gaseous SnH3(NMe2), name: (dimethylamido)trihydridotin by r²SCAN-D4//ωB97X-D3(BJ) (remark: not checked against measurements) -> VIE 7.86 eV, adiabatic IP 7.25 eV
β-silicon nitride in #176, substitutional germanium impurity at the silicon site (Ge_Si), charge -1, spin 1/2, about Cs symmetry, nucleus: Si with 4 N at 1.73 to 1.74 Å, 4.51 Å from the atom with the most spin by PBEsol on HSE06 geometries (remark: this charge is never the stable one) -> site spin magnetisation (Voronoi-cell integration) 0.005 electrons
reaction RhF6(g) + 3 chd(g) → Rh(s) + 3 C6H6(g) + 6 HF(g), chd: 1,3-cyclohexadiene by ωB97M-V with measured sublimation enthalpies (remark: this method missed its lab check) -> ΔH_rxn(298 K) -11.25 eV
tungsten carbide in #187, free-standing (10-10) slab, 1.26 nm thick,, 10 atomic planes, asymmetric terminations, upper face ending in C, 300 K, conduction in the [0001] direction, site-projected within atomic spheres by DFT-r2SCAN (remark: magnetic here, unlike the bulk, perhaps spuriously; functionals differ widely on its moments; another spin state competes) -> relative contribution of atomic layer 7 from the top (carbon) to the ballistic conductance 1.4 %, relative contribution of atomic layer 8 from the top (tungsten) to the ballistic conductance 9.9 %, relative contribution of atomic layer 9 from the top (carbon) to the ballistic conductance 2.9 %, relative contribution of atomic layer 10 from the top (tungsten) to the ballistic conductance 48.5 %